Computed values

| Compound | Case | Functional | Remark | Enthalpy at 298 K relative to the separated reactants [kJ/mol] |
|---|---|---|---|---|
| intermediate of the gas-phase oxidative addition Rh(acac)(CO) + CH4 → RhH(acac)(CH3)(CO) | singlet, with both the old and the new bonds; acac: acetylacetonate | ωB97M-V//ωB97X-D3(BJ) | not checked against measurements | -56.2 |
| prereaction complex for the ligand exchange MoOCl3(g) + BH3(g) → MoH(O)Cl2(g) + BH2Cl(g) | multiplicity = 2 | ωB97M-V//ωB97X-D3(BJ) | not checked against measurements | -68.6 |